{"compound": "CoPt4", "system": "(10-11) film, about 7 Å thick ({733} on the underlying cubic axes)", "method": "DFT-r2SCAN", "density of states within about 0.2 eV of the Fermi energy [states/eV per atom]": 1.246, "spin polarisation near the Fermi level [%]": -27.33, "largest local spin magnetic moment μ_spin [μ_B]": 2.232}
{"compound": "(100) Hf3Se surface", "space_group": "I-4", "system": "10.8 Å thin film", "method": "MVS", "density of states within about 0.2 eV of the Fermi energy [states/eV per atom]": 0.741}
{"compound": "YNi2Ga", "space_group": "P63/mmc", "system": "(11-20) surface, 10.2 Å film", "method": "DFT (LDA)", "density of states within about 0.2 eV of the Fermi energy [states/eV per atom]": 0.655}
{"compound": "AuCa2Pt", "space_group": "P21/m", "method": "SCAN+rVV10", "density of states within about 0.2 eV of the Fermi energy [states/eV per atom]": 0.326}
{"compound": "(11-20) CRhV2 surface", "space_group": "R3m", "system": "8.5 Å thin film", "method": "DFT-r2SCAN", "density of states within about 0.2 eV of the Fermi energy [states/eV per atom]": 0.843}
{"compound": "(110) HfMgZnZr surface", "space_group": "P4mm", "system": "8.7 Å thin film", "method": "HISS+SOC", "density of states within about 0.2 eV of the Fermi energy [states/eV per atom]": 0.611}
{"compound": "GdCu", "space_group": "Pm-3m", "system": "(110) surface, 7.3 Å film", "method": "DFT-PBEsol", "density of states within about 0.2 eV of the Fermi energy [states/eV per atom]": 1.337, "spin polarisation near the Fermi level [%]": -19.22, "largest local spin magnetic moment μ_spin [μ_B]": 7.056}
{"compound": "(110) Pt5Ru surface", "space_group": "P4/mmm", "system": "3.9 Å thin film", "method": "DFT-r2SCAN", "remark": "doubtful", "density of states within about 0.2 eV of the Fermi energy [states/eV per atom]": 1.365}
{"compound": "Ti13Ni2", "space_group": "P-1", "system": "(010) surface, 12.8 Å film", "method": "DFT (LDA)", "density of states within about 0.2 eV of the Fermi energy [states/eV per atom]": 1.403}
{"compound": "(110) CrIr2Zn surface", "space_group": "P4/mmm", "system": "7.7 Å thin film", "method": "DFT-r2SCAN", "density of states within about 0.2 eV of the Fermi energy [states/eV per atom]": 0.708}
{"compound": "Ca2Ni2Ge", "system": "(100) film, about 9 Å thick (on the ordered crystal's own axes), with Sr for the outermost Ca", "method": "HSE03", "remark": "doubtful", "density of states within about 0.2 eV of the Fermi energy [states/eV per atom]": 0.512}
{"compound": "Au2Ag7Ga2", "space_group": "C2/m", "system": "(010) surface, 12.0 Å film", "method": "DFT-r2SCAN", "density of states within about 0.2 eV of the Fermi energy [states/eV per atom]": 0.324}